DFT results

| formula | case | method | remark | dissociation energy at 0 K [eV] |
|---|---|---|---|---|
| gas-phase dissociation PMe2(OiPr)⁺ → PMe(OiPr)⁺ + CH3 | - | ωB97M-V//ωB97X-D3(BJ) | not checked against measurements | 2.28 |
| the gas-phase dissociation Co(NH2)(iPr-amd)⁻ → Co(iPr-amd) + NH2⁻ | iPr-amd: N,N'-diisopropylacetamidinato | ωB97M-V//ωB97X-D3(BJ) | not checked against measurements | 3.43 |
| gas-phase dissociation IrCp(CO)(NCMe)⁺ (rearranged) → IrCp(CO)⁺ + MeCN | NCMe: acetonitrile | ωB97M-V//ωB97X-D3(BJ) | not checked against measurements | 2.50 |
| the gas-phase dissociation YCl2(OtBu)⁺ → YCl(OtBu)⁺ + Cl | - | ωB97M-V//ωB97X-D3(BJ) | not checked against measurements | 1.88 |